{"compound": "RaSi7P10", "space_group": "P1, #1", "method": "r2SCAN", "electrons per atom (filled shells, Si 3p)": 2.5, "electrons per atom (filled shells, P 3p)": 3.8, "band centre from the valence band top (filled shells, P 3p) [eV]": -3.16}
{"compound": "Hf2GeC", "space_group": "P63/mmc", "method": "r2SCAN", "electrons per atom (filled shells, Hf 5d)": 3.0, "electrons per atom (filled shells, Ge 4s)": 1.4, "band centre from the Fermi level (filled shells, Ge 4s) [eV]": -8.86, "electrons per atom (filled shells, Ge 4p)": 2.8, "band centre from the Fermi level (filled shells, Ge 4p) [eV]": -3.05, "electrons per atom (filled shells, C 2p)": 3.3}
{"compound": "Ba2Ni2Ga3", "space_group": "C2/m, #12", "method": "r2SCAN", "electrons per atom (filled shells, Ba 5p)": 5.9, "band centre from the Fermi level (filled shells, Ba 5p) [eV]": -14.02, "electrons per atom (filled shells, Ni 3d)": 8.9, "band centre from the Fermi level (filled shells, Ni 3d) [eV]": -1.69, "electrons per atom (filled shells, Ga 4s)": 1.3, "band centre from the Fermi level (filled shells, Ga 4s) [eV]": -6.40}
{"compound": "Sr2Pd6GeSb", "space_group": "C2/m, #12", "method": "r2SCAN", "electrons per atom (filled shells, Pd 4d)": 9.5, "band centre from the Fermi level (filled shells, Pd 4d) [eV]": -2.83, "electrons per atom (filled shells, Ge 4s)": 1.4, "band centre from the Fermi level (filled shells, Ge 4s) [eV]": -9.26, "electrons per atom (filled shells, Ge 4p)": 3.0, "band centre from the Fermi level (filled shells, Ge 4p) [eV]": -3.24}
{"compound": "Tl2ThBr6", "space_group": "P21/c", "method": "r²SCAN+rVV10", "electrons per atom (filled shells, Tl 6s)": 2.0, "band centre from the valence band top (filled shells, Tl 6s) [eV]": -3.08, "electrons per atom (filled shells, Tl 6p)": 0.8, "electrons per atom (filled shells, Th 6d)": 2.1, "electrons per atom (filled shells, Th 5f)": 0.6, "band centre from the valence band top (filled shells, Th 5f) [eV]": -1.00}
{"compound": "BaZnSi3O8", "space_group": "P-1, #2", "method": "r2SCAN", "electrons per atom (filled shells, O 2p)": 5.2, "band centre from the valence band top (filled shells, O 2p) [eV]": -2.83}
{"compound": "ZrAlSb2", "space_group": "Amm2", "method": "r2SCAN", "electrons per atom (filled shells, Zr 4d)": 3.2, "band centre from the Fermi level (filled shells, Zr 4d) [eV]": -2.17, "electrons per atom (filled shells, Al 3p)": 2.0, "electrons per atom (filled shells, Sb 5s)": 1.5, "band centre from the Fermi level (filled shells, Sb 5s) [eV]": -9.35, "electrons per atom (filled shells, Sb 5p)": 3.5}
{"compound": "Rb2YbMgAs2", "space_group": "P-4m2, #115", "method": "r²SCAN+rVV10", "electrons per atom (filled shells, Rb 4p)": 6.0, "band centre from the valence band top (filled shells, Rb 4p) [eV]": -13.38, "electrons per atom (filled shells, Yb 5d)": 2.0, "electrons per atom (filled shells, Yb 4f)": 13.8, "band centre from the valence band top (filled shells, Yb 4f) [eV]": -0.06, "electrons per atom (filled shells, As 4s)": 1.6}
{"compound": "C9H7BN10", "space_group": "P-1, #2", "method": "r²SCAN+rVV10", "electrons per atom (filled shells, N 2p)": 3.2, "band centre from the valence band top (filled shells, N 2p) [eV]": -4.66}
{"compound": "KInAs2O7", "space_group": "P-1, #2", "method": "r2SCAN", "electrons per atom (filled shells, As 4s)": 0.5, "band centre from the valence band top (filled shells, As 4s) [eV]": -8.24, "electrons per atom (filled shells, As 4p)": 1.2, "band centre from the valence band top (filled shells, As 4p) [eV]": -4.36, "electrons per atom (filled shells, O 2p)": 4.9, "band centre from the valence band top (filled shells, O 2p) [eV]": -2.02}
{"compound": "Y2CoRuZn", "space_group": "Imm2", "method": "r2SCAN", "electrons per atom (filled shells, Zn 3d)": 9.9, "band centre from the Fermi level (filled shells, Zn 3d) [eV]": -7.25}
{"compound": "NdSm4N5", "space_group": "I4, #79", "method": "r2SCAN", "electrons per atom (filled shells, Nd 5d)": 1.5, "band centre from the valence band top (filled shells, Nd 5d) [eV]": -1.82, "electrons per atom (filled shells, Sm 5d)": 1.5, "band centre from the valence band top (filled shells, Sm 5d) [eV]": -1.79, "electrons per atom (filled shells, N 2p)": 4.1, "band centre from the valence band top (filled shells, N 2p) [eV]": -1.59}
{"compound": "C24H30Cl2N2O6", "space_group": "P-1, #2", "method": "r²SCAN+rVV10", "electrons per atom (filled shells, N 2p)": 4.1, "band centre from the valence band top (filled shells, N 2p) [eV]": -4.94, "electrons per atom (filled shells, Cl 3p)": 5.1, "band centre from the valence band top (filled shells, Cl 3p) [eV]": -2.67}
{"compound": "Y2ON", "space_group": "C2/c, #15", "method": "r2SCAN", "electrons per atom (filled shells, Y 4d)": 1.6, "band centre from the Fermi level (filled shells, Y 4d) [eV]": -4.04, "electrons per atom (filled shells, O 2p)": 4.9, "band centre from the Fermi level (filled shells, O 2p) [eV]": -6.38, "electrons per atom (filled shells, N 2p)": 4.1, "band centre from the Fermi level (filled shells, N 2p) [eV]": -4.20}
{"compound": "CoNi12Ge3", "space_group": "P4/mmm, #123", "method": "r2SCAN", "electrons per atom (filled shells, Ge 4p)": 3.1, "band centre from the Fermi level (filled shells, Ge 4p) [eV]": -5.02}
{"compound": "Ba2UO5", "space_group": "C2/c, #15", "method": "r2SCAN", "electrons per atom (filled shells, Ba 5p)": 5.9, "band centre from the valence band top (filled shells, Ba 5p) [eV]": -10.51, "electrons per atom (filled shells, U 6d)": 1.8, "band centre from the valence band top (filled shells, U 6d) [eV]": -2.78, "electrons per atom (filled shells, U 5f)": 2.5, "band centre from the valence band top (filled shells, U 5f) [eV]": -1.54}
{"compound": "Ba3PtGe3", "space_group": "C2/m, #12", "method": "r2SCAN", "electrons per atom (filled shells, Ge 4p)": 3.5, "band centre from the Fermi level (filled shells, Ge 4p) [eV]": -2.02}
{"compound": "Sc2WB6", "space_group": "P6/mmm, #191", "method": "r2SCAN", "electrons per atom (filled shells, Sc 3d)": 2.0, "band centre from the Fermi level (filled shells, Sc 3d) [eV]": -3.69, "electrons per atom (filled shells, W 5d)": 4.7, "band centre from the Fermi level (filled shells, W 5d) [eV]": -4.16, "electrons per atom (filled shells, B 2p)": 2.5, "band centre from the Fermi level (filled shells, B 2p) [eV]": -5.27}
{"compound": "La3In4Si", "space_group": "I4/mcm, #140", "method": "r2SCAN", "electrons per atom (filled shells, La 5d)": 2.2, "band centre from the Fermi level (filled shells, La 5d) [eV]": -1.65, "electrons per atom (filled shells, La 4f)": 0.1, "band centre from the Fermi level (filled shells, La 4f) [eV]": -1.02, "electrons per atom (filled shells, In 5s)": 1.1, "band centre from the Fermi level (filled shells, In 5s) [eV]": -5.20}
{"compound": "YHfIrO6", "space_group": "P-31c, #163", "method": "r2SCAN", "electrons per atom (filled shells, Y 4d)": 1.1, "band centre from the valence band top (filled shells, Y 4d) [eV]": -4.10, "electrons per atom (filled shells, Hf 5d)": 1.7, "band centre from the valence band top (filled shells, Hf 5d) [eV]": -4.54, "electrons per atom (filled shells, Ir 5d)": 6.3, "band centre from the valence band top (filled shells, Ir 5d) [eV]": -4.50}
{"compound": "La2Mg6Sn3", "space_group": "P-62m, #189", "method": "r2SCAN", "electrons per atom (filled shells, La 5d)": 2.4, "band centre from the Fermi level (filled shells, La 5d) [eV]": -1.86, "electrons per atom (filled shells, La 4f)": 0.2, "band centre from the Fermi level (filled shells, La 4f) [eV]": -1.26, "electrons per atom (filled shells, Sn 5s)": 1.6, "band centre from the Fermi level (filled shells, Sn 5s) [eV]": -7.67}
{"compound": "C18H8N2", "space_group": "P2_1/c, #14", "method": "r²SCAN+rVV10", "electrons per atom (filled shells, C 2p)": 2.7, "band centre from the valence band top (filled shells, C 2p) [eV]": -4.68, "electrons per atom (filled shells, H 1s)": 0.7, "band centre from the valence band top (filled shells, H 1s) [eV]": -5.79, "electrons per atom (filled shells, N 2p)": 3.6, "band centre from the valence band top (filled shells, N 2p) [eV]": -3.29}
{"compound": "MgTiAu4", "space_group": "P4/mmm, #123", "method": "r2SCAN", "electrons per atom (filled shells, Ti 3d)": 2.9, "band centre from the Fermi level (filled shells, Ti 3d) [eV]": -2.20, "electrons per atom (filled shells, Au 5d)": 9.7, "band centre from the Fermi level (filled shells, Au 5d) [eV]": -4.84}
{"compound": "ScReGe2", "space_group": "Pbam, #55", "method": "r2SCAN", "electrons per atom (filled shells, Ge 4p)": 2.9, "band centre from the Fermi level (filled shells, Ge 4p) [eV]": -3.79}
{"compound": "La6IrSb2", "space_group": "P-62m, #189", "method": "r²SCAN+rVV10", "electrons per atom (filled shells, La 5d)": 2.2, "band centre from the Fermi level (filled shells, La 5d) [eV]": -1.74, "electrons per atom (filled shells, La 4f)": 0.2, "band centre from the Fermi level (filled shells, La 4f) [eV]": -1.51, "electrons per atom (filled shells, Ir 5d)": 7.9, "band centre from the Fermi level (filled shells, Ir 5d) [eV]": -2.65}
{"compound": "Fe2SeS3", "space_group": "Pm", "method": "r2SCAN", "electrons per atom (filled shells, Fe 3d)": 6.9, "band centre from the valence band top (filled shells, Fe 3d) [eV]": -1.49, "electrons per atom (filled shells, Se 4p)": 4.2, "band centre from the valence band top (filled shells, Se 4p) [eV]": -4.49, "electrons per atom (filled shells, S 3p)": 4.3, "band centre from the valence band top (filled shells, S 3p) [eV]": -4.65}
{"compound": "CaLaNiZn", "space_group": "Amm2, #38", "method": "r2SCAN", "electrons per atom (filled shells, La 5d)": 2.6, "band centre from the Fermi level (filled shells, La 5d) [eV]": -1.67, "electrons per atom (filled shells, La 4f)": 0.2, "band centre from the Fermi level (filled shells, La 4f) [eV]": -1.29, "electrons per atom (filled shells, Ni 3d)": 8.9, "band centre from the Fermi level (filled shells, Ni 3d) [eV]": -1.74}
{"compound": "fluorite CaF2", "method": "r2SCAN", "electrons per atom (filled shells, F 2p)": 5.8, "band centre from the valence band top (filled shells, F 2p) [eV]": -1.16}
{"compound": "Ca5Pd6Ag", "space_group": "Immm, #71", "method": "r2SCAN", "electrons per atom (filled shells, Pd 4d)": 9.7, "band centre from the Fermi level (filled shells, Pd 4d) [eV]": -2.69, "electrons per atom (filled shells, Ag 4d)": 9.9, "band centre from the Fermi level (filled shells, Ag 4d) [eV]": -4.57}
{"compound": "CeZr2GeO8", "space_group": "I-42m, #121", "method": "r2SCAN", "electrons per atom (filled shells, Ce 5d)": 1.4, "band centre from the valence band top (filled shells, Ce 5d) [eV]": -3.16, "electrons per atom (filled shells, Ce 4f)": 0.8, "band centre from the valence band top (filled shells, Ce 4f) [eV]": -1.61, "electrons per atom (filled shells, Zr 4d)": 1.7, "band centre from the valence band top (filled shells, Zr 4d) [eV]": -3.01}
{"compound": "Hf3TiIn2C2", "space_group": "P3m1, #156", "method": "r2SCAN", "electrons per atom (filled shells, Hf 5d)": 2.9, "band centre from the Fermi level (filled shells, Hf 5d) [eV]": -2.78, "electrons per atom (filled shells, Ti 3d)": 2.8, "band centre from the Fermi level (filled shells, Ti 3d) [eV]": -2.11, "electrons per atom (filled shells, In 5s)": 1.2, "band centre from the Fermi level (filled shells, In 5s) [eV]": -5.40}
{"compound": "Cs2NpF7", "space_group": "C2/c, #15", "method": "r²SCAN+U", "electrons per atom (filled shells, Cs 5p)": 5.9, "band centre from the valence band top (filled shells, Cs 5p) [eV]": -5.48, "electrons per atom (filled shells, Np 6d)": 1.3, "band centre from the valence band top (filled shells, Np 6d) [eV]": -3.82, "electrons per atom (filled shells, Np 5f)": 3.3, "band centre from the valence band top (filled shells, Np 5f) [eV]": -1.64}